β-Ga2O3 (C2/m), Be on Ga's site next to Si on Ga's site, in its lowest form at each charge by DD-r²SCAN (remark: the supercell may bias an open shell's anisotropy; not checked against measurements) -> change in formation energy per unit tensile biaxial strain in the (001) plane for charge state +1 with the Fermi level at the valence band maximum 214 meV/%, formation energy strain slope, uniaxial tension ∥ [100], q = +1, E_F − E_VBM = 0 41 meV/%